rev-vdW-DF2 gives the band of the bend of OH bonded to Si (the 3rd highest in wavenumber of 3 such; one mode per cell) at the reacting site after the step O-H* + Mo(NtBu)2(NMe2)2 → O-Mo(NtBu)2(NMe2)* + HNMe2 on low-cristobalite SiO2(101) (single-silanol coverage: 4.9 nm⁻²) (computational cell 1.6 nm² in area) (remark: not checked against measurements; the product may have lower forms; less sure, as it couples to atoms that were held) an IR intensity per cell with the field normal to the surface of 26 km/mol.